DFT results

According to DFT (r2SCAN), hexagonal CsPt in P63/mmc has an E_form of -0.1 eV/atom.
According to r²SCAN+D4, TaXe15N16H16O48F32 in Cm has an E_form of -0.6 eV/atom.
According to DFT (r2SCAN), Ho2InSe in P4/nmm has an E_form of -1.2 eV/atom.
According to r²SCAN+rVV10, monoclinic Hg5Br2 in C2/c has an E_form of -0.2 eV/atom.
According to DFT (r2SCAN), monoclinic Ga3AlN4 in Cm has an E_form of -0.9 eV/atom.
According to DFT (r2SCAN), monoclinic Pd6Pt3Ga in P21/m has an E_form of -0.2 eV/atom.
According to r²SCAN+rVV10, monoclinic CuTa2Te4 in P21/m has an E_form of -0.3 eV/atom.
At the DFT (r2SCAN) level, tetragonal RhPt3 in I4/mmm shows an E_form of 0.0 eV/atom.
At the DFT (r2SCAN) level, Y2AuTe in Cmcm shows an E_form of -1.2 eV/atom.
At the DFT (r2SCAN) level, tetragonal U2CoAl4Ge2 in I4/mmm shows an E_form of -0.4 eV/atom.
At the DFT (r2SCAN) level, Gd3CdO in Pm-3m shows an E_form of -1.4 eV/atom.
At the hybrid DFT (HSE06) level, orthorhombic perovskite SrHfO3 in Pnma shows an E_form of -3.5 eV/atom. Experiment gives SrHfO3 (Pnma) a formation enthalpy of -426.26 kcal/mol (298 K).
According to DFT (r2SCAN), monoclinic Ta36Al12SiC11 in P2/m (NSP calculation) has an E_form of -0.5 eV/atom.
At the DFT (r2SCAN) level, MgCu4Sn-type YMgNi4 shows an E_form of -0.3 eV/atom.
At the DFT (r2SCAN) level, KNbTeO6 in P-31c shows an E_form of -2.0 eV/atom.
According to HSE06+D3, Pt4Te3Br4 in P-1 has an E_form of -0.3 eV/atom.
At the rev-vdW-DF2 level, trigonal Fe7Co2 in P-3m1 shows an E_form of 0.0 eV/atom.
At the DFT (r2SCAN) level, orthorhombic CaAl2Se4 in Cccm shows an E_form of -1.4 eV/atom.
At the DFT (r2SCAN) level, CuMg2InSe4 in I-42m shows an E_form of -1.0 eV/atom.
According to DFT (r2SCAN), orthorhombic Hf2Ir in Pnma has an E_form of -0.8 eV/atom.
At the r²SCAN+rVV10 level, monoclinic CuAuIn2Te2Se2 in C2 shows an E_form of -0.3 eV/atom.
At the hybrid DFT (HSE06) level, Ba2MnO3 in C2/c shows an E_form of -2.4 eV/atom.
At the DFT (r2SCAN) level, trigonal BaAl2Ti2O8 in P-3 shows an E_form of -3.3 eV/atom.
At the r²SCAN+rVV10 level, triclinic Hf7TiO16 in P1 shows an E_form of -3.8 eV/atom.
According to r²SCAN+rVV10, CuPt-ordered InGaP2 in R3m has an E_form of -0.4 eV/atom.
At the DFT (r2SCAN) level, orthorhombic PdCu5 in Cmmm shows an E_form of -0.1 eV/atom.
At the DFT (r2SCAN) level, GdCu4Au in F-43m shows an E_form of -0.3 eV/atom.
At the DFT (r2SCAN) level, tetragonal Pt5GaP in P4/mmm shows an E_form of -0.5 eV/atom.
At the r²SCAN+rVV10 level, orthorhombic Mg3PON3 in Pmn21 shows an E_form of -1.6 eV/atom.
At the DFT (r2SCAN) level, Y6BiO12 in R-3 shows an E_form of -3.2 eV/atom.
At the HSEsol level, monoclinic ScIn15Te8Se16 in Cm shows an E_form of -0.6 eV/atom.
According to r²SCAN+rVV10, orthorhombic Y3Cu11 in Immm has an E_form of -0.2 eV/atom.